* hexagonal Ag3 Hg2 Y3 in P$\bar{6}$2m: LDA D$_{calc}$ 9.30 g cm⁻³, DOS at E$_F$ 0.80 per eV per atom
* rhombohedral B4 Sc3 in R$\bar{3}$m: LDA net spin moment 0.00 μ_B/atom
* orthorhombic Br1 H4 I3 Sr4 in Pmm2: the Bethe-Salpeter equation (on r²SCAN's bands) S$_1$ exciton binding energy (BSE) 0.342 eV
* orthorhombic Bi1 Cs2 H1 in Cmcm: r2SCAN calculated minimum direct energy gap 0.97 eV